First-principles data

crystal, symmetry, method, remark, directionally averaged hole effective mass (harmonic mean) [m₀]
KRbO8Br2, R3m, PBE+D3(BJ), doubtful, 2.777